Computed values

r2SCAN+rVV10, for the best-conducting or the mean polarisation gives Zr2N2Po (space group P63/mmc, no. 194) a lowest plasmon energy ħω_p (highest-conductivity or averaged polarization) of 1.12 eV.

Boltzmann equation in PET-OMAD, on a structure that the potential relaxed and DFT didn't gives BaPtI6 (space group C2/c, no. 15) (temperature: 300) an average lattice thermal conductivity at 300 K from the Boltzmann transport equation with a machine-learned potential of 0.24 W/mK, a phonon thermal conductivity in the direction of highest conductivity at 300 K from Boltzmann transport calculations with an ML potential of 0.31 W/mK, a lattice thermal conductivity along the least conductive direction at 300 K (BTE, machine-learned potential) of 0.20 W/mK, a κ_L,max/κ_L,min at 300 K (MLIP, BTE) of 1.51, a mean lattice contribution to the thermal conductivity at 300 K with all elements monoisotopic (Boltzmann equation, machine-learnt potential) of 0.24 W/mK and a MLIP-BTE average phonon linewidth normalized by frequency at 300 K of 6.7 %.